{"compound": "amorphous InGaZnO4", "system": "O atom (bonded to 1 Ga and 2 Zn; 2.84 Å from the defect) at an O vacancy holding two H (charge +2; as one H on metal and a hydroxyl; the missing O was bonded to 3 In and 1 Ga; nearest metals In at 2.1 Å, In at 2.2 Å, Ga at 2.3 Å, In at 2.4 Å and Ga at 3.4 Å)", "method": "LAK on r²SCAN geometries", "remark": "such values missed their lab check; a learned potential made the glass", "quadrupole coupling C_Q of ¹⁷O [MHz]": 4.75}